Calculated properties

Crystal & Symmetry & System & Theory & Remark & Formation energy per atom [eV per atom] \\
\hline
CdHg2Zn3Te6 & P31m & - & HSE & - & -0.47 \\
CaF$_{12}$Ni$_4$Sr & C2/m & - & r²SCAN & - & -2.91 \\
Sb$_3$Sn & R$\bar{3}$m & - & r²SCAN & - & 0.01 \\
Mg$_5$Pd & P4/mmm & - & HSE & doubtful: it includes the strain energy of another functional's geometry & -0.29 \\
vanadium diselenide & R3m & 2D slab, 1-layer-thick film & rVV10 & - & -0.55 \\
As$_3$PPt$_2$Rb$_8$ & Cm & - & WC & doubtful: it includes the strain energy of another functional's geometry & -0.37 \\
CdKSnTe$_4$Tl & I222 & - & MS1 & doubtful: it includes the strain energy of another functional's geometry & -0.49 \\
As$_4$TiZr$_3$ & P3m1 & - & r²SCAN & - & -1.27 \\